InAl$_{2}$P$_{3}$ (P3m1), under uniaxial strain of +2% in the [1$\bar{1}$00] direction by AM05 → strain-induced change in total energy 3.002 meV/atom, tension-positive uniaxial stress 2.181 GPa
NaLiCu$_{2}$Se$_{2}$ (P4mm), under uniaxial strain of -1.5% in the [001] direction by PW91 → strain-induced change in total energy 0.239 meV/atom, tension-positive uniaxial stress -0.226 GPa
Bi3SbPO4Cl (Cm), +1.2% biaxial strain in the (001) plane by DFT-PBE → strain-induced change in total energy 1.327 meV/atom, mean in-plane stress σ$_{∥}$ (positive = tensile) 1.117 GPa
InGaAsSb (Pmm2), biaxially strained by -1.5% in the (001) plane by DFT-PBEsol → strain-induced change in total energy 3.298 meV/atom, mean in-plane stress σ$_{∥}$ (positive = tensile) -1.230 GPa
HfSnO$_{4}$ (Cmmm), under uniaxial strain of +2.4% in the [001] direction by DFT-PBEsol → strain-induced change in total energy 7.101 meV/atom, tension-positive uniaxial stress 7.764 GPa
PbBiO2Cl (Cmcm), -3% biaxial strain in the (100) plane by DFT-PBEsol → strain-induced change in total energy 15.12 meV/atom, mean in-plane stress σ$_{∥}$ (positive = tensile) -4.236 GPa
BaSrHf2O6 (P4/mmm), -1% uniaxial strain along [110] by DFT-r2SCAN → strain-induced change in total energy 1.239 meV/atom, tension-positive uniaxial stress -2.658 GPa
GaAlN$_{2}$ (P3m1), biaxially strained by -2.4% in the (11$\bar{2}$0) plane by DFT-r2SCAN → strain-induced change in total energy 16.44 meV/atom, mean in-plane stress σ$_{∥}$ (positive = tensile) -10.07 GPa
Ga$_{3}$NO$_{3}$ (R$\bar{3}$m), under uniaxial strain of +2% in the [11$\bar{2}$0] direction by CHGNet 0.3.0 (machine-learned potential) → strain-induced change in total energy 1.957 meV/atom, tension-positive uniaxial stress 3.009 GPa
Mo$_{5}$CrN$_{6}$ (C2/m), (001) plane strained biaxially by -3%, remaining dimensions unchanged by SevenNet-0 (machine-learned potential) → strain-induced change in total energy 42.35 meV/atom, mean in-plane stress σ$_{∥}$ (positive = tensile) -23.96 GPa
Ga3AlSb4 (R3m), +3.38% shear strain between [0001] and [1-100] by SevenNet-l3i5 (machine-learned potential) → strain-induced change in total energy 1.621 meV/atom, τ 0.518 GPa
Zn$_{2}$SeTe (R3m), (0001) plane strained biaxially by +1.5%, remaining dimensions unchanged by DFT-PBEsol → strain-induced change in total energy 4.173 meV/atom, mean in-plane stress σ$_{∥}$ (positive = tensile) 1.876 GPa